Simulation summary

crystal, system, method, calculated lowest direct band-gap energy E_dir [eV], measured
beta-bismuth(III) oxide, [110] axis strained uniaxially by -0.5%, LMBJ, 2.698, "unstrained Bi2O3 (β, tetragonal, P-421c): band gap = 2.58 eV"